Relaxed structures from a DFT study of these cases:
- cleavage on the (100) plane of Ni3Si (Pm-3m); L12 structure
- the (100) surface of Ni3Si (Pm-3m); L12 structure, cut between atomic planes 1.73 Å apart, with Ni and Si outermost on one side and Ni on the other

They can include metastable forms, forms that only their symmetry keeps from distorting, and reference structures, such as a clean host or a free molecule. Many lattices were held, and may come from another functional. Learned potentials proposed many of the starting structures, and made any amorphous part.

A slab (15 Ni and 5 Si atoms), relaxed in r2SCAN with the first 4 atoms held:
20
Lattice="3.4625 0 0 0 3.4625 0 0 0 28.1" pbc="T T F"
Ni 1.731 0 13.175
Ni 0 1.731 13.175
Si 0 0 14.906
Ni 1.731 1.731 14.906
Ni 1.731 0 6.327
Ni 0 1.731 6.327
Si 0 0 7.933
Ni 1.731 1.731 7.988
Ni 1.731 0 9.7
Ni 0 1.731 9.7
Si 0 0 11.421
Ni 1.731 1.731 11.443
Ni 1.731 0 16.65
Ni 0 1.731 16.65
Si 0 0 18.335
Ni 1.731 1.731 18.399
Ni 1.731 0 20.123
Ni 0 1.731 20.123
Si 0 0 21.707
Ni 1.731 1.731 21.908

A slab (15 Ni and 5 Si atoms, net moment 1.4 μB), relaxed in r2SCAN with the first 4 atoms held:
20
Lattice="3.4625 0 0 0 3.4625 0 0 0 28.1" pbc="T T F"
Ni 1.731 0 13.175
Ni 0 1.731 13.175
Si 0 0 14.906
Ni 1.731 1.731 14.906
Ni 1.731 0 6.323
Ni 0 1.731 6.323
Si 0 0 7.931
Ni 1.731 1.731 7.981
Ni 1.731 0 9.69
Ni 0 1.731 9.69
Si 0 0 11.431
Ni 1.731 1.731 11.438
Ni 1.731 0 16.652
Ni 0 1.731 16.652
Si 0 0 18.339
Ni 1.731 1.731 18.403
Ni 1.731 0 20.128
Ni 0 1.731 20.128
Si 0 0 21.712
Ni 1.731 1.731 21.912

A slab (30 Ni and 10 Si atoms), relaxed in r2SCAN with the first 8 atoms held:
40
Lattice="3.4625 -3.4625 0 3.4625 3.4625 0 0 0 28.1" pbc="T T F"
Ni 3.463 -1.731 13.175
Ni 1.731 0 13.175
Ni 5.194 0 13.175
Ni 3.463 1.731 13.175
Ni 1.731 -1.731 14.906
Si 0 0 14.906
Si 3.463 0 14.906
Ni 1.731 1.731 14.906
Ni 3.463 -1.731 6.326
Ni 1.731 0 6.326
Ni 5.194 0 6.326
Ni 3.463 1.731 6.326
Si 0 0 7.93
Si 3.463 0 7.93
Ni 1.731 -1.731 7.985
Ni 1.731 1.731 7.985
Ni 3.463 -1.731 9.696
Ni 1.731 0 9.696
Ni 5.194 0 9.696
Ni 3.463 1.731 9.696
Ni 1.731 -1.731 11.44
Si 0 0 11.418
Si 3.463 0 11.418
Ni 1.731 1.731 11.44
Ni 3.463 -1.731 16.653
Ni 1.731 0 16.653
Ni 5.194 0 16.653
Ni 3.463 1.731 16.653
Si 0 0 18.336
Si 3.463 0 18.336
Ni 1.731 -1.731 18.403
Ni 1.731 1.731 18.403
Ni 3.463 -1.731 20.124
Ni 1.731 0 20.124
Ni 5.194 0 20.124
Ni 3.463 1.731 20.124
Si 0 0 21.708
Si 3.463 0 21.708
Ni 1.731 -1.731 21.907
Ni 1.731 1.731 21.907

A slab (30 Ni and 10 Si atoms, net moment 2.7 μB), relaxed in r2SCAN with the first 8 atoms held:
40
Lattice="3.4625 -3.4625 0 3.4625 3.4625 0 0 0 28.1" pbc="T T F"
Ni 3.463 -1.731 13.175
Ni 1.731 0 13.175
Ni 5.194 0 13.175
Ni 3.463 1.731 13.175
Ni 1.731 -1.731 14.906
Si 0 0 14.906
Si 3.463 0 14.906
Ni 1.731 1.731 14.906
Ni 3.463 -1.731 6.324
Ni 1.731 0 6.324
Ni 5.194 0 6.324
Ni 3.463 1.731 6.324
Si 0 0 7.93
Si 3.463 0 7.93
Ni 1.731 -1.731 7.981
Ni 1.731 1.731 7.981
Ni 3.463 -1.731 9.688
Ni 1.731 0 9.688
Ni 5.194 0 9.688
Ni 3.463 1.731 9.688
Ni 1.731 -1.731 11.437
Si 0 0 11.43
Si 3.463 0 11.43
Ni 1.731 1.731 11.437
Ni 3.463 -1.731 16.653
Ni 1.731 0 16.653
Ni 5.194 0 16.653
Ni 3.463 1.731 16.653
Si 0 0 18.339
Si 3.463 0 18.339
Ni 1.731 -1.731 18.404
Ni 1.731 1.731 18.404
Ni 3.463 -1.731 20.129
Ni 1.731 0 20.129
Ni 5.194 0 20.129
Ni 3.463 1.731 20.129
Si 0 0 21.712
Si 3.463 0 21.712
Ni 1.731 -1.731 21.911
Ni 1.731 1.731 21.911

A slab (30 Ni and 10 Si atoms), relaxed in r2SCAN with the first 8 atoms held:
40
Lattice="3.4625 -3.4625 0 3.4625 3.4625 0 0 0 28.1" pbc="T T F"
Ni 3.463 -1.731 13.175
Ni 1.732 0 13.175
Ni 5.194 0 13.175
Ni 3.463 1.731 13.175
Ni 1.732 -1.731 14.906
Si 0.001 0 14.906
Si 3.463 0 14.906
Ni 1.732 1.731 14.906
Ni 3.463 -1.284 6.241
Ni 1.284 0 6.241
Ni 5.642 0 6.241
Ni 3.463 1.284 6.241
Ni 1.732 -1.731 7.905
Ni 1.732 1.731 7.905
Si 0.001 0 8.061
Si 3.463 0 8.061
Ni 3.463 -1.74 9.693
Ni 1.741 0 9.693
Ni 5.186 0 9.693
Ni 3.463 1.74 9.693
Ni 1.732 -1.731 11.437
Si 0.001 0 11.443
Si 3.463 0 11.443
Ni 1.732 1.731 11.437
Ni 3.463 -1.731 16.647
Ni 1.732 0 16.647
Ni 5.195 0 16.647
Ni 3.463 1.731 16.647
Si 0.001 0 18.335
Si 3.463 0 18.335
Ni 1.732 -1.731 18.396
Ni 1.732 1.731 18.396
Ni 3.463 -1.731 20.121
Ni 1.732 0 20.121
Ni 5.195 0 20.121
Ni 3.463 1.731 20.121
Si 0.001 0 21.707
Si 3.463 0 21.707
Ni 1.732 -1.731 21.906
Ni 1.732 1.731 21.906
